First-principles data

## the gas-phase dissociation YCl2Br → YClBr + Cl
CCSD(T)//ωB97X-D3(BJ) results
remark: not checked against measurements
bond dissociation energy at 0 K: 5.30 eV